Computed values

With HISS, we obtain for Mg on Si's site next to Ti on Si's site in β-Si3N4 (space group P63/m) (net spin 0 μB at charge -2 and 1 μB at charge -3) (remark: the pair isn't bound at some charges; such values missed their lab check) a relaxation energy in charge state -2, from the equilibrium geometry of charge state -3 of 0.82 eV, a Huang–Rhys factor S for relaxation in charge state -2 from the geometry of charge state -3 of 9.6, an effective harmonic phonon energy of the q = -2 potential energy curve in the -2/-3 configuration coordinate diagram of 77 meV, a relaxation energy in charge state -3, from the equilibrium geometry of charge state -2 of 0.81 eV, a Huang–Rhys factor S for relaxation in charge state -3 from the geometry of charge state -2 of 9.9 and an effective harmonic phonon energy of the q = -3 potential energy curve in the -2/-3 configuration coordinate diagram of 73 meV.
Calculations on a Si dangling bond (backed by three Si) near the interface of HfO2 on Si(001) (0.6 Å into the Si from interface 1, the upper (001) face of Si against HfO2, total charge 0, reaction: Si-H + HF → Si-F + H2) with r²SCAN (remark: one path at one site in one model; not checked against measurements) yield an E(initial) w.r.t. isolated passivated site (q = 0) + gas-phase HF of 0.02 eV, a saddle-point energy measured from the neutral passivated site and a gas-phase HF molecule at infinite separation of 1.24 eV, a final-state energy relative to the isolated neutral passivated site and gas-phase HF of -0.40 eV and a reaction energy for infinitely separated reactants and products of -0.83 eV.
With PBEsol ΔSCF on r2SCAN+rVV10 geometries, we obtain for a surface Mg atom (bonded to 5 O, and to F of the adsorbate; 0.3 Å above the adsorbate-free surface's top heavy atom) beside reacted XeF2 (split into Xe (with no bond to the surface) and 2 × F (on Mg)) on clean (100) surface of MgO (at a coverage of 0.71/nm²) (remark: its lab check passed, but had no case like this; other products may be lower) an EB(Mg 2p3/2) − EB(substrate Mg 2p3/2) of 0.74 eV.
Calculations on a C atom (in CO; bonded to O, and to 3 Cu of the surface; one of 2 alike) of the adsorbed product of the step Co(C5H5)(CO)* → Co(C5H5)* + CO* (earlier: CoCp(CO)2 dissociates at its bond to CO) on clean (111) surface of copper (at a coverage of 1.14/nm²) with RPBE ΔSCF on r2SCAN+rVV10 geometries (remark: its lab check passed, but had no case like this; may be in another magnetic state; the product may have lower forms) yield a C 1s BE (vs. EF, one-point calibration to experiment) of 285.53 eV.